First-principles data

LDA gives wz-AlN with Hf and compensating vacancies on 6.25% and 2.08% of the cation lattice sites, respectively ((0001) film at -3% biaxial strain, one quasi-random Al44Hf3N48 cell, single domain) (remark: the same calculation in r2SCAN+rVV10 missed its lab check) a d33,f (clamped film, out-of-plane) of 3.04 pm/V. PBEsol gives the noncentrosymmetric orthorhombic Pca2₁ polymorph of ZrO$_{2}$ ((001) film at +1% biaxial strain, single domain, axis 1 the long one and 3 along the polarization as counted from fluorite) (remark: not checked against measurements) a d33,f (clamped film, out-of-plane) of -5.40 pm/V. PBEsol gives ZnO in the wurtzite structure ((0001) film at 0% biaxial strain, single domain) (remark: not checked against measurements; may be wrong, to judge by measurements) a d33,f (clamped film, out-of-plane) of 5.74 pm/V. r²SCAN+rVV10 gives polar orthorhombic (Pca21) ZrO2 with La on 6.25% of the cation sites and Nb on 6.25% of the cation sites ((001) film at +2% biaxial strain, one quasi-random Zr28La2Nb2O64 cell, single domain, axis 1 the long one and 3 along the polarization as counted from fluorite) (remark: not checked against measurements) a d33,f (clamped film, out-of-plane) of -8.43 pm/V. r²SCAN+rVV10 predicts that polar Pca2₁ Hf$_{0.5}$Zr$_{0.5}$O$_{2}$ with cation-site fractions of 12.5% Gd and 12.5% Nb (stress-free, one quasi-random Hf12Zr12Gd4Nb4O64 cell, single domain, axis 1 the long one and 3 along the polarization as counted from fluorite) (remark: not checked against measurements) has a d33,f (clamped film, along c) of -5.91 pm/V. r²SCAN+rVV10 gives o-ZrO$_{2}$ (Pca2₁, polar) with 3.12% of O sites vacant and uncompensated ((111) film at -2% biaxial strain, Zr32O62 cell, single domain, axis 1 the long one and 3 along the polarization as counted from fluorite) (remark: not checked against measurements) a d33,f (clamped film, out-of-plane) of -3.39 pm/V. PBEsol gives Al-doped polar orthorhombic Hf$_{0.5}$Zr$_{0.5}$O$_{2}$ (Pca2₁) with Al on 12.5% of cation sites and charge-compensating vacancies on 3.12% of O sites ((111) film at 0% biaxial strain, one quasi-random Hf14Zr14Al4O62 cell, single domain, axis 1 the long one and 3 along the polarization as counted from fluorite) (remark: not checked against measurements; a more distorted form of the stress-free polar phase is lower; linear only in small strains) a d33,f (clamped film, out-of-plane) of -3.67 pm/V. r²SCAN+rVV10 predicts that wurtzite GaN containing 50 at.% gadolinium relative to total cations (stress-free, one quasi-random Ga24Gd24N48 cell, single domain) (remark: this method missed its lab check) has a d33,f (clamped film, along c) of 12.87 pm/V. PBEsol gives wurtzite AlN alloyed with Ca and Si at 8.33% and 8.33% of the cation sites, respectively ((0001) film at -1% biaxial strain, one quasi-random Al40Ca4Si4N48 cell, single domain) (remark: the same calculation in r2SCAN+rVV10 missed its lab check) a d33,f (clamped film, out-of-plane) of 4.20 pm/V. LDA gives wurtzite GaN alloyed with Zn and Hf at 16.7% and 16.7% of the cation sites, respectively ((0001) film at 0% biaxial strain, one quasi-random Ga32Zn8Hf8N48 cell, single domain) (remark: the same calculation in r2SCAN+rVV10 missed its lab check) a d33,f (clamped film, out-of-plane) of 6.33 pm/V. r²SCAN+rVV10 predicts that wurtzite GaN with Ca on 16.7% of the cation sites and Hf on 16.7% of the cation sites ((0001) film at -2% biaxial strain, one quasi-random Ga32Ca8Hf8N48 cell, single domain) (remark: this method missed its lab check) has a d33,f (clamped film, out-of-plane) of 3.34 pm/V. r²SCAN+rVV10 predicts that o-Hf$_{0.5}$Zr$_{0.5}$O$_{2}$ (Pca2₁, polar) with 3.12% of O sites vacant and uncompensated ((111) film at +2% biaxial strain, one quasi-random Hf16Zr16O62 cell, single domain, axis 1 the long one and 3 along the polarization as counted from fluorite) (remark: not checked against measurements) has a d33,f (clamped film, out-of-plane) of -1.68 pm/V. PBEsol predicts that Ti-doped polar orthorhombic HfO$_{2}$ (Pca2₁) with Ti on 12.5% of cation sites ((111) film at +2% biaxial strain, one quasi-random Hf28Ti4O64 cell, single domain, axis 1 the long one and 3 along the polarization as counted from fluorite) (remark: not checked against measurements) has a d33,f (clamped film, out-of-plane) of -4.28 pm/V. r²SCAN predicts that wurtzite AlN with La on 16.7% of the cation sites ((0001) film at +2% biaxial strain, one quasi-random Al40La8N48 cell, single domain) (remark: the same calculation in r2SCAN+rVV10 missed its lab check) has a d33,f (clamped film, out-of-plane) of 5.19 pm/V. LDA gives Sc-doped polar orthorhombic ZrO$_{2}$ (Pca2₁) with Sc on 6.25% of cation sites and charge-compensating vacancies on 1.56% of O sites ((001) film at +1% biaxial strain, one quasi-random Zr30Sc2O63 cell, single domain, axis 1 the long one and 3 along the polarization as counted from fluorite) (remark: not checked against measurements) a d33,f (clamped film, out-of-plane) of -5.12 pm/V. r²SCAN+rVV10 predicts that wurtzite AlN with In on 33.3% of the cation sites ((0001) film at +1% biaxial strain, one quasi-random Al32In16N48 cell, single domain) (remark: this method missed its lab check) has a d33,f (clamped film, out-of-plane) of 4.77 pm/V. r²SCAN predicts that polar orthorhombic (Pca21) Hf0.5Zr0.5O2 with La on 6.25% of the cation sites and compensating vacancies on 1.56% of the O sites ((001) film at -2% biaxial strain, one quasi-random Hf15Zr15La2O63 cell, single domain, axis 1 the long one and 3 along the polarization as counted from fluorite) (remark: not checked against measurements; functionals disagree widely) has a d33,f (clamped film, out-of-plane) of -1.74 pm/V. LDA predicts that wurtzite Al$_{0.75}$Sc$_{0.25}$N containing 16.7 at.% lanthanum relative to total cations ((0001) film at +3% biaxial strain, one quasi-random Al28Sc12La8N48 cell, single domain) (remark: the same calculation in r2SCAN+rVV10 missed its lab check) has a d33,f (clamped film, out-of-plane) of 20.81 pm/V. r²SCAN predicts that Sc-doped polar orthorhombic HfO$_{2}$ (Pca2₁) with Sc on 6.25% of cation sites and charge-compensating vacancies on 1.56% of O sites ((001) film at +1% biaxial strain, one quasi-random Hf30Sc2O63 cell, single domain, axis 1 the long one and 3 along the polarization as counted from fluorite) (remark: not checked against measurements) has a d33,f (clamped film, out-of-plane) of -3.80 pm/V. r²SCAN gives Lu-doped polar orthorhombic ZrO$_{2}$ (Pca2₁) with Lu on 12.5% of cation sites and charge-compensating vacancies on 3.12% of O sites (stress-free, one quasi-random Zr28Lu4O62 cell, single domain, axis 1 the long one and 3 along the polarization as counted from fluorite) (remark: not checked against measurements; functionals disagree widely) a d33,f (clamped film, along c) of -0.95 pm/V. r²SCAN+rVV10 predicts that wurtzite Al$_{0.67}$Sc$_{0.33}$N containing 16.7 at.% gallium relative to total cations ((0001) film at +2% biaxial strain, one quasi-random Al24Sc16Ga8N48 cell, single domain) (remark: this method missed its lab check) has a d33,f (clamped film, out-of-plane) of 17.61 pm/V. PBEsol gives Ca-doped polar orthorhombic ZrO$_{2}$ (Pca2₁) with Ca on 3.12% of cation sites and charge-compensating vacancies on 1.56% of O sites ((001) film at +3% biaxial strain, one quasi-random Zr31CaO63 cell, single domain, axis 1 the long one and 3 along the polarization as counted from fluorite) (remark: not checked against measurements) a d33,f (clamped film, out-of-plane) of -8.38 pm/V. r²SCAN predicts that wurtzite AlN alloyed with Ca and Zr at 8.33% and 8.33% of the cation sites, respectively ((0001) film at +3% biaxial strain, one quasi-random Al40Ca4Zr4N48 cell, single domain) (remark: the same calculation in r2SCAN+rVV10 missed its lab check) has a d33,f (clamped film, out-of-plane) of 10.93 pm/V. r²SCAN gives the noncentrosymmetric orthorhombic Pca2₁ polymorph of HfO$_{2}$ ((101) film at 0% biaxial strain, single domain, axis 1 the long one and 3 along the polarization as counted from fluorite) (remark: not checked against measurements) a d33,f (clamped film, out-of-plane) of -3.73 pm/V. r²SCAN+rVV10 gives Ti-doped polar orthorhombic Hf$_{0.5}$Zr$_{0.5}$O$_{2}$ (Pca2₁) with Ti on 6.25% of cation sites ((001) film at -2% biaxial strain, one quasi-random Hf15Zr15Ti2O64 cell, single domain, axis 1 the long one and 3 along the polarization as counted from fluorite) (remark: not checked against measurements) a d33,f (clamped film, out-of-plane) of -2.08 pm/V. LDA gives polar orthorhombic (Pca21) Hf0.5Zr0.5O2 with Al on 12.5% of the cation sites and Nb on 12.5% of the cation sites (stress-free, one quasi-random Hf12Zr12Al4Nb4O64 cell, single domain, axis 1 the long one and 3 along the polarization as counted from fluorite) (remark: not checked against measurements; functionals disagree widely) a d33,f (clamped film, along c) of -4.25 pm/V. PBEsol gives polar Pca2₁ ZrO$_{2}$ with cation-site fractions of 6.25% Y and 6.25% Nb ((001) film at +2% biaxial strain, one quasi-random Zr28Y2Nb2O64 cell, single domain, axis 1 the long one and 3 along the polarization as counted from fluorite) (remark: not checked against measurements) a d33,f (clamped film, out-of-plane) of -7.23 pm/V. r²SCAN predicts that Ba-doped polar orthorhombic ZrO$_{2}$ (Pca2₁) with Ba on 6.25% of cation sites and charge-compensating vacancies on 3.12% of O sites ((111) film at +2% biaxial strain, one quasi-random Zr30Ba2O62 cell, single domain, axis 1 the long one and 3 along the polarization as counted from fluorite) (remark: not checked against measurements; the polar phase is strongly distorted) has a d33,f (clamped film, out-of-plane) of 1.56 pm/V. r²SCAN+rVV10 predicts that Ge-doped polar orthorhombic Hf$_{0.5}$Zr$_{0.5}$O$_{2}$ (Pca2₁) with Ge on 6.25% of cation sites ((001) film at +1% biaxial strain, one quasi-random Hf15Zr15Ge2O64 cell, single domain, axis 1 the long one and 3 along the polarization as counted from fluorite) (remark: not checked against measurements) has a d33,f (clamped film, out-of-plane) of -5.61 pm/V. LDA gives wurtzite GaN alloyed with Zn and Zr at 8.33% and 8.33% of the cation sites, respectively ((0001) film at 0% biaxial strain, one quasi-random Ga40Zn4Zr4N48 cell, single domain) (remark: the same calculation in r2SCAN+rVV10 missed its lab check) a d33,f (clamped film, out-of-plane) of 3.76 pm/V. r²SCAN predicts that Al-doped polar orthorhombic HfO$_{2}$ (Pca2₁) with Al on 12.5% of cation sites and charge-compensating vacancies on 3.12% of O sites ((111) film at 0% biaxial strain, one quasi-random Hf28Al4O62 cell, single domain, axis 1 the long one and 3 along the polarization as counted from fluorite) (remark: not checked against measurements; a more distorted form of the stress-free polar phase is lower) has a d33,f (clamped film, out-of-plane) of -2.74 pm/V. r²SCAN+rVV10 predicts that wurtzite Al$_{0.67}$Sc$_{0.33}$N containing 8.33 at.% boron relative to total cations ((0001) film at 0% biaxial strain, one quasi-random Al28Sc16B4N48 cell, single domain) (remark: this method missed its lab check) has a d33,f (clamped film, out-of-plane) of 10.96 pm/V.